Simulation summary

With r2SCAN, we obtain for α-SrAl2O4 a magnetic moment of 0.00 μB per atom.
With r2SCAN+rVV10, we obtain for monoclinic Ca2SnGeTe4 in Pm a bulk modulus of 35 GPa.
With r2SCAN+rVV10, we obtain for trigonal Sr3Ca6Sn2GeS12 in P3m1 a volume of 24.3 Å³ per atom.
With r2SCAN, we obtain for Sn5TeS4 in Cc a density of 5.07 g/cm³, an energy above competing phases of 27 meV/atom and a cohesive energy of 3.45 eV/atom.
Calculations on orthorhombic Ta3Nb3V2Ir8Ge8 in Pmm2 with r2SCAN yield a bulk modulus of 208 GPa.
Calculations on YHfOF5 in Pmc21 with r2SCAN yield a bulk modulus of 104 GPa.
Calculations on monoclinic Pd12O6BrCl11 in P21 with r2SCAN yield a magnetic moment of 0.00 μB per atom.
Calculations on rhombohedral Mg4GeO6 in R-3m (temperature: 300, bands: hse06, carriers: electrons, doping: 19) with phonons at Γ and the response to a field (r2SCAN) yield a static permittivity, as AMSET was given it of 13.0 and a polar phonon's effective energy of 54 meV.
Calculations on tetragonal CaZn10In in I41/amd with r2SCAN yield a magnetic moment of 0.00 μB per atom.
Calculations on LaBiAl2Mo2O12 in Pc with r2SCAN+U yield a bulk modulus of 122 GPa.
With PBEsol, we obtain for cubic Nb6AlSb in Pm-3 a formation energy of -0.25 eV per atom.
Calculations on monoclinic SrWO4 in P21/c with r2SCAN yield a magnetic moment of 0.00 μB per atom.